Calculated properties

With RPBE on rescaled PBEsol geometries, we obtain for the [001] step on the (110) surface of NiAl (nickel monoaluminide) (Pm-3m) (unreconstructed, one layer high, from the vicinal (320) surface with terraces 10.1 Å wide, second lowest-energy edge termination in PBEsol at midway chemical potentials, whose least coordinated atom is Ni with 8 neighbours, with 0.5 fewer Al atoms per period than the crystal and its terraces would have) (remark: such dipoles came out smaller than the few measured ones) a step dipole moment per repeat unit (positive when it reduces the work function) of 0.130 D.
Calculations on tetrakis(dimethylamido)hafnium adsorbed on a full inhibitor layer of acetylacetone (enol) (bound by Hacac → C5H7O2* + ½ H2; 3.3 per nm²) on bare Mo(110) (1.54 nm² cell) with r2SCAN+rVV10 (remark: not checked against measurements) yield an E_ads of the molecule (negative = bound) of -0.76 eV.
With PBEsol ΔSCF on r2SCAN+rVV10 geometries, we obtain for a surface Ir atom (bonded to 9 Ir, and to F of the adsorbate; 1.2 Å below the adsorbate-free surface's top heavy atom; one of 2 alike) beside reacted SF4 (split into F2OS (with O from the slab, on Ir) and 2 × F (on Ir)) on Ir(111) slab with a p(2×2) array of O adatoms in threefold fcc positions (¼ monolayer) (coverage 0.98 per nm²) (remark: its lab check passed, but had no case like this; other products may be lower) an Ir 4f7/2 BE (vs. EF, one-point calibration to experiment) of 60.84 eV and a XPS chemical shift of Ir 4f7/2 from the substrate component of 0.04 eV.
With ωB97X-D3(BJ), we obtain for gaseous Si(CH2SiMe3)F3⁻ (doublet, anion of: trifluoro(trimethylsilylmethyl)silane) (remark: the ion is at best metastable) a minimum Hirshfeld spin population on any F atom of 0.03 and a maximum Hirshfeld Nα − Nβ on one F atom of 0.10.
With r2SCAN+rVV10, we obtain for the reaction O-H* + Hf(MeCp)2Me2 → O-Hf(MeCp)2Me* + CH4 (Hf(MeCp)2Me2 = dimethylbis(methylcyclopentadienyl)hafnium) at a full inhibitor layer of (dimethylamino)trimethylsilane (bound by SiMe3(NMe2) + H* → SiC3H9* + C2H7N; 2.5 per nm²), less one molecule per cell, on a-HfO2 with a surface OH coverage of 6.7 per nm² (1.19 nm² cell) (remark: one patch of a glass that a learned potential made) a reacting H···C separation at the transition state of 1.44 angstrom, a reacting Hf···O separation at the transition state of 2.26 angstrom, a reacting O···H separation at the transition state of 1.17 angstrom and a reacting Hf···C separation at the transition state of 2.54 angstrom.
With RPA@PBEsol//r2SCAN+rVV10, we obtain for H2S on an amorphous SiO2 surface with an Si-CH3 density of 4.1 nm⁻² (coverage 0.69 per nm², intact) (remark: not checked against measurements; one small patch, and a learned potential made the glass) an adsorption energy, defined as E(adsorbate/surface) − E(surface) − E(free adsorbate) of -0.28 eV.
Calculations on a 6-atom Ta cluster on bare θ-TaN(0001), ending in Ta (unreacted with the surface) with RPBE (remark: the same calculation in r2SCAN+rVV10 missed its lab check; a larger cell may hold a lower, longer shape) yield an energy of the heaped or upright form less the flat-lying form of -0.39 eV.
Calculations on the reaction Ti(N(CH3)2)2Cl2* + SiH3* → Ti(N(CH3)2)2Cl* + SiH3Cl* on Si-terminated C54-TiSi2(111) with r2SCAN+rVV10//rev-vdW-DF2 (remark: the same calculation in rev-vdW-DF2 missed its lab check) yield an activation barrier with respect to the separately adsorbed reactants of 1.26 eV.
Calculations on a pair made of a substitutional B dopant and a Ni interstitial defect in diamond cubic silicon (in its lowest form at each charge) with DD-r2SCAN yield an Ω_rel for q = -1 with EF at the valence-band maximum of -14.8 Å^3, a relaxation volume (charge state -1, electron reservoir at the CBM) of -12.0 Å^3, a slope of defect formation energy vs. (001) biaxial tensile strain, charge state -1, Fermi level at VBM of 115 meV/%, a minimum ∂E_form/∂ε over orientations, uniaxial tension along [110] with lateral relaxation, charge state -1, Fermi level at Ev of 51 meV/% and a max. dE_f/dε over orientations (uniaxial stress ∥ [110], tensile ε > 0, q = -1, EF = E_VBM) of 57 meV/%.
Calculations on P diffusion along the Σ5(310)[001] STGB in fcc Cu with RPBE (remark: the same calculation in r2SCAN missed its lab check; may depend on the cell's width) yield an activation energy for migration of the P interstitial or interstitialcy along [1-30] of 1.23 eV.
Calculations on CrB-type YGe (r2SCAN structure, axes c < a < b) with HSE06 + Boltzmann transport with a constant mean free path (remark: the same calculation in r2SCAN missed its lab check; a component's sign depends on the scattering that is assumed; so anisotropic that a polycrystal's value can lie far from the mean) yield a 295 K ordinary Hall coeff. (low field, B along a, − for electrons, + for holes) of -0.060 ×10⁻¹⁰ m³/C, an ordinary RH (B ∥ b, B → 0, 295 K) of 2.18 ×10⁻¹⁰ m³/C, a 295 K low-field ordinary Hall coefficient (B along c, electrons negative, holes positive) of 5.79 ×10⁻¹⁰ m³/C and a low-field ordinary Hall constant at 295 K, averaged over field directions (positive if hole-like) of 2.64 ×10⁻¹⁰ m³/C.
With LAK on r2SCAN geometries, we obtain for an O atom (bonded to 1 Ga and 2 Zn; 3.47 Å from the defect) at an O vacancy holding one H (charge +1; as H on metal; the missing O was bonded to 1 In and 2 Ga; nearest metals Ga at 2.1 Å, Ga at 2.4 Å, In at 2.7 Å, Zn at 3.2 Å and Zn at 3.2 Å) in a-InGaZnO (In:Ga:Zn = 2:1:2) (remark: such values missed their lab check; a learned potential made the glass) a C_Q(¹⁷O) of 5.26 MHz.
Calculations on LaPt2Ge2 (P2_1/c) (r2SCAN structure, axes b < c < a) with DFT (r2SCAN) yield an average Fermi velocity of 5.10 ×10⁵ m/s.
With DFT (r2SCAN), we obtain for an O atom (bonded to 1 In, 1 Ga and 1 Zn; 3.29 Å from the defect) at an O vacancy (charge 0; the missing O was bonded to 1 In, 1 Ga and 2 Zn; nearest metals In at 1.5 Å, Zn at 2.2 Å, Zn at 2.3 Å, Ga at 2.7 Å and Zn at 3.5 Å) in amorphous In-Ga-Zn oxide (In:Ga:Zn = 1:1:2) (remark: not checked against measurements; a learned potential made the glass; with the core hole its sign may differ) a ΔEB(O 1s, initial state) with respect to the pristine-film O average of -0.30 eV and an initial-state O 1s core-level binding energy shift relative to the same atom in the defect-free structure of -0.04 eV.
With RPBE//r2SCAN+rVV10, we obtain for the reaction AlH3* → Al vacancy + AlH3(g) at a top Al atom (originally bonded to 5 F) on amorphous AlF3 (1.39 nm² cell) (remark: not checked against measurements; a state may be metastable; one site of one small amorphous model) an energy change on desorption of the etch product of 2.02 eV.
Calculations on the gas-phase dissociative ionization e⁻ + Zn(GeH3)Cl → ZnCl⁺ + GeH3 + 2 e⁻ with PBE0-D3(BJ)//ωB97X-D3(BJ) (remark: not checked against measurements) yield a thermochemical threshold Eth(0 K) of 11.89 eV.
With r2SCAN on r2SCAN+rVV10 geometries, we obtain for reacted WCl5 (split into Cl2W (on Co and Si), 2 × Cl (on Si) and Cl (on Co and Si)) on adsorbate-free CoSi2(111) cut to expose an intact Si-Co-Si sandwich layer (coverage 0.91 per nm²) (remark: other products may be lower) an adsorbate-modified work function of 5.45 eV.
With DFT (r2SCAN), we obtain for a Ga atom (bonded to 5 O; 3.59 Å from the defect) at an O vacancy holding two H (charge +2; as one H on metal and a hydroxyl; the missing O was bonded to 1 Ga and 3 Zn; nearest metals Zn at 1.8 Å, Zn at 1.9 Å, Zn at 2.7 Å, Ga at 3.1 Å and In at 3.4 Å) in amorphous form of InGaZnO4 (remark: not checked against measurements; a learned potential made the glass; without the cell's charged background, about 0.2 eV higher per unit of positive charge; with the core hole its sign may differ) a ΔEB(Ga 1s, initial state) with respect to the pristine-film Ga average of 0.02 eV and an initial-state Ga 1s core-level binding energy shift relative to the same atom in the defect-free structure of 0.14 eV.
With PBEsol on HSE06 geometries, we obtain for the model's 3 O atoms bonded to three Ga in the amorphous InGaZnO4 in a stack of a-HfO2/a-InGaZnO4 stack (remark: atoms' shifts narrowly missed their lab check; one small model of the interface) a mean initial-state O 1s BE shift vs. the mean line inside the a-InGaZnO4 of 0.29 eV, a minimum O 1s binding-energy shift in the initial-state approximation, referenced to the mean line inside the amorphous InGaZnO4 layer of -0.01 eV and a max initial-state ΔEB(O 1s) relative to the average EB inside the amorphous InGaZnO4 of 0.77 eV.
Calculations on an isolated 1.12 nm thick (10-10) slab of MoP (molybdenum phosphide) (P-6m2) (8 atomic layers, unlike faces with the top one P-terminated, 300 K, current along [0001]) with PBEsol + non-self-consistent spin-orbit coupling on rescaled r2SCAN geometries (remark: not checked against measurements) yield a G_ball/W (ΔEF = -0.2 eV) of 9.26 G₀/nm, a G_ball/W (ΔEF = -0.1 eV) of 8.12 G₀/nm, a G_ball/W (ΔEF = +0.1 eV) of 8.43 G₀/nm and a G_ball/W (ΔEF = +0.2 eV) of 7.61 G₀/nm.
Calculations on Mn on Y's site in cubic Y2O3 (Ia-3) (in its lowest form at each charge) with DFT (r2SCAN) (remark: the supercell may bias an open shell's anisotropy; not checked against measurements) yield a lowest eigenvalue of the elastic dipole tensor in charge state 0 (positive for lattice expansion) of -15.8 eV, a middle principal value of the elastic dipole tensor Pij at q = 0 (positive = expands the crystal) of -8.5 eV and an elastic dipole tensor, max. principal value (q = 0, > 0 for expansion) of -6.6 eV.
With r2SCAN+rVV10, we obtain for one Kr atom in hydrogenated amorphous silicon carbide (SiC:H) with 42% H (modelled as Si40C44H60) (at one cell's bottleneck, centred 1.01 Å from the nearest atom of the undisturbed glass, closest contact Kr to H 2.29 Å, at the transition state) (remark: the glass is a bond-switching model) a harmonic vibrational frequency of the guest's highest mode with the glass atoms frozen of 190 cm⁻¹ and a 2nd largest harmonic wavenumber of the guest species with the host immobilized of 170 cm⁻¹.
With HSE06-D3(BJ)//r2SCAN+rVV10, we obtain for the reaction Zr(HCOO)2* + F* + HCOOH(g) → Zr(HCOO)3* + HF(g) at a top Zr atom (originally bonded to 6 F) on ZrF4 (β polymorph), (100) surface (1.54 nm² cell) (remark: not checked against measurements) a ΔE of ligand uptake of -0.38 eV.
Calculations on Pb on C's site in 4H-SiC (P63mc) (4H polytype, hexagonal (h) C site, neutral, 1e20 defects/cm³, averaged over directions) with r2SCAN + T-matrix and Boltzmann transport (remark: this method missed its lab check) yield a lattice contribution to thermal conductivity at 300 K including boundary scattering with Lb = 20 nm of 24.0 W/mK, a lattice contribution to thermal conductivity at 300 K including boundary scattering with Lb = 100 nm of 49.7 W/mK and a lattice contribution to thermal conductivity at 300 K including boundary scattering with Lb = 1000 nm of 76.4 W/mK.